First-principles data

A substitutional Cl impurity at the S site (ClS) in hexagonal ordered W$_{0.25}$Mo$_{0.75}$S$_{0.5}$Te$_{1.5}$ (P$\bar{6}$m2) (substituted fraction x = 1/6) was studied in rev-vdW-DF2, where its ΔE$_{sub}$ equals 0.68 eV.

Within DFT-PBEsol, a substitutional Br impurity at the I site (BrI) in rhombohedral ordered K$_{0.5}$Na$_{0.5}$I (R$\bar{3}$m) (substituted fraction x = 1/14) is found to have a ΔE$_{sub}$ of -0.42 eV.

A substitutional Mo impurity at the Nb site (MoNb) in hexagonal Nb1 S4 Sb1 (P$\bar{6}$m2) (substituted fraction x = 1/4) was studied in MACE-MPA-0 (machine-learned potential) (remark: doubtful: it includes the strain energy of another functional's geometry), where its ΔE$_{sub}$ equals 0.74 eV.

Within PET-OMAD-S (machine-learned potential), Ta substituting for Re in Li2IrReO6 (R3) (1 in 4) is found to have a ΔE$_{sub}$ of -3.56 eV.

Within DFT-PBEsol, a substitutional As impurity at the C site (AsC) in tetragonal C1 Fe2 Li2 S1 (P4mm) (substituted fraction x = 1/4) is found to have a ΔE$_{sub}$ of -1.42 eV.

A substitutional Cl impurity at the Se site (ClSe) (site 1 of 3) in trigonal ordered HfSe$_{1.5}$Te$_{0.5}$ (P3m1) (substituted fraction x = 1/12) was studied in rev-vdW-DF2, where its ΔE$_{sub}$ equals -0.76 eV.

A substitutional Zr impurity at the Hf site (ZrHf) (next to 6 N) in trigonal C1 Hf2 N2 Nb1 (P3m1) (substituted fraction x = 1/8) was studied in DFT-r2SCAN, where its ΔE$_{sub}$ equals 0.08 eV.

Within DFT-PBEsol, a substitutional Sb impurity at the As site (SbAs) (site 2 of 2) in orthorhombic ordered AlP$_{0.25}$As$_{0.75}$ (Amm2) (substituted fraction x = 1/12) is found to have a ΔE$_{sub}$ of 0.90 eV.